Within GGA-PBEsol, Co3PtSi8 (space group Pm-3m, no. 221) is found to have a density of states within about 0.4 eV of the Fermi level of 0.315 states/eV per atom and a highest zone-centre vibration of the computed cell of 456.1 cm⁻¹.
Hf5ZrO6 (space group P-6, no. 174) was studied in N12, where its density of states within about 0.4 eV of the Fermi level equals 0.055 states/eV per atom.
La6InAgZn4 (space group I4/mmm) (-2.4% uniaxial strain along [001]) was studied in r2SCAN meta-GGA, where its density of states within about 0.4 eV of the Fermi level equals 0.912 states/eV per atom, its energy relative to the unstrained cell equals 1.438 meV/atom and its uniaxial stress, positive in tension equals -0.775 GPa.
AlCo2Ni (space group P4/mmm, no. 123) was studied in N12, where its density of states within about 0.4 eV of the Fermi level equals 1.202 states/eV per atom, its spin polarisation near the Fermi level equals -56.43 % and its largest spin moment on one atom equals 1.230 μB.
Within r2SCAN meta-GGA, MnGaGe (space group Fmmm, no. 69) is found to have a density of states within about 0.4 eV of the Fermi level of 0.469 states/eV per atom, a spin polarisation near the Fermi level of -17.88 % and a largest spin moment on one atom of 3.264 μB. When MnGaGe (Cu2Sb type, P4/nmm) is measured, the ordered moment is 1.66 μB (for Mn, M(I) site).
La2NiPd3As4 (space group C222, no. 21) was studied in optB88-vdW, where its density of states within about 0.4 eV of the Fermi level equals 0.412 states/eV per atom.
Within PBEsol+SOC, Ni4LiCu (space group P2/m) is found to have a density of states within about 0.4 eV of the Fermi level of 1.244 states/eV per atom, a largest spin moment on one atom of 0.417 μB and a largest orbital moment on one atom, in size of 0.042 μB.
Within BEEF-vdW, LaYSc2Sb2 (space group Imma, no. 74) is found to have a density of states within about 0.4 eV of the Fermi level of 1.063 states/eV per atom and an energy of mixing from YScSb and LaScSb in the P4/nmm structure of 16.90 meV/atom.
TaW4 (space group P-1, no. 2) was studied in GGA-PBEsol, where its density of states within about 0.4 eV of the Fermi level equals 0.396 states/eV per atom and its highest zone-centre vibration of the computed cell equals 227.1 cm⁻¹.
Within DFT-LDA, V2W (space group P-3m1, no. 164) is found to have a density of states within about 0.4 eV of the Fermi level of 1.187 states/eV per atom.
Ni8Al3B (space group P422) was studied in MS1, where its density of states within about 0.4 eV of the Fermi level equals 0.698 states/eV per atom.
Within DFT-LDA, Ta6TiVCo4 (space group Amm2, no. 38) is found to have a density of states within about 0.4 eV of the Fermi level of 0.989 states/eV per atom.
Within HSE06 hybrid DFT, Ti4Bi2Sb5As (space group Amm2, no. 38) (+2.4% (010) biaxial strain) is found to have a density of states within about 0.4 eV of the Fermi level of 0.283 states/eV per atom, an energy relative to the unstrained cell of 14.30 meV/atom and a mean in-plane stress, positive in tension of 4.336 GPa.
V10InGa (space group C2/m, no. 12) (+2% (100) biaxial strain) was studied in r2SCAN+SOC, where its density of states within about 0.4 eV of the Fermi level equals 0.988 states/eV per atom.
Within HSE03, Ti4MoNi (space group P4/mmm, no. 123) is found to have a density of states within about 0.4 eV of the Fermi level of 1.124 states/eV per atom.
Within DFT-LDA, Hf2ZrS2Te2Se2 (space group C2/m, no. 12) is found to have a density of states within about 0.4 eV of the Fermi level of 0.200 states/eV per atom.
Within GGA-PBEsol, HfTiN (space group Cmmm, no. 65) is found to have a density of states within about 0.4 eV of the Fermi level of 0.477 states/eV per atom, a highest zone-centre vibration of the computed cell of 615.2 cm⁻¹ and an energy of mixing from Ti2N and Hf2N in the P42/mnm structure of 8.732 meV/atom.
Within DFT-LDA, NbPtSi (space group Pnma) (on the lattice of HfPtSi) is found to have a density of states within about 0.4 eV of the Fermi level of 0.594 states/eV per atom.
TaRuVN3 (space group P3, no. 143) was studied in HSE06 hybrid DFT, where its density of states within about 0.4 eV of the Fermi level equals 0.291 states/eV per atom.
Ta2Rh2In (space group I4/mmm) was studied in GGA-PBEsol, where its density of states within about 0.4 eV of the Fermi level equals 0.683 states/eV per atom.
VSe (vanadium monoselenide) (space group Pnma, no. 62) was studied in HSE06 hybrid DFT, where its density of states within about 0.4 eV of the Fermi level equals 0.447 states/eV per atom.
Within r2SCAN meta-GGA, PtAg3 (space group Pm-3m) is found to have a density of states within about 0.4 eV of the Fermi level of 0.272 states/eV per atom.
Within HSE06 hybrid DFT, alpha-MoB2 (space group P6/mmm) is found to have a density of states within about 0.4 eV of the Fermi level of 0.395 states/eV per atom.
Within HSE12+SOC, Sc2LaAl9 (space group R-3m) is found to have a density of states within about 0.4 eV of the Fermi level of 0.389 states/eV per atom.
Within GGA-PBEsol, Fe6Co2NiPd3 (space group C2/m, no. 12) is found to have a density of states within about 0.4 eV of the Fermi level of 0.919 states/eV per atom, a spin polarisation near the Fermi level of -47.51 %, a shear modulus (Hill average) of 83.06 GPa, a Young's modulus (Hill average) of 219.9 GPa, a highest zone-centre vibration of the computed cell of 310.3 cm⁻¹ and a largest spin moment on one atom of 2.734 μB.
Within HSEsol, Nb10SnPb (space group C2/m, no. 12) (uniaxial [100] strain of -2.25%) is found to have a density of states within about 0.4 eV of the Fermi level of 0.623 states/eV per atom, an energy relative to the unstrained cell of 4.122 meV/atom and a uniaxial stress, positive in tension of -3.108 GPa.
BaHfRhP2 (space group F222) was studied in r2SCAN meta-GGA, where its density of states within about 0.4 eV of the Fermi level equals 0.382 states/eV per atom and its highest zone-centre vibration of the computed cell equals 350.3 cm⁻¹.
Within GGA-PBEsol, Sr9Te2Se (space group C2/m, no. 12) is found to have a density of states within about 0.4 eV of the Fermi level of 0.962 states/eV per atom, a shear modulus (Hill average) of 8.03 GPa, a Young's modulus (Hill average) of 20.91 GPa, a Poisson's ratio (Hill average) of 0.302, a longitudinal speed of sound in a polycrystal of 2.871 km/s and a transverse speed of sound in a polycrystal of 1.528 km/s.
ZrWN2 (space group P-6, no. 174) was studied in HSE06 hybrid DFT, where its density of states within about 0.4 eV of the Fermi level equals 0.135 states/eV per atom.
Within rev-vdW-DF2, Cu3Pt (space group Pm-3m, no. 221) is found to have a density of states within about 0.4 eV of the Fermi level of 0.464 states/eV per atom.
Within rVV10, Ti2Nb2SeS (space group Imma, no. 74) (shear strain of +2.25% between the [010] and [001] directions) is found to have a density of states within about 0.4 eV of the Fermi level of 0.670 states/eV per atom, an energy relative to the unstrained cell of 0.812 meV/atom and a shear stress of 0.636 GPa.
BaTeS2 (space group P4mm, no. 99) was studied in TPSS, where its density of states within about 0.4 eV of the Fermi level equals 0.161 states/eV per atom.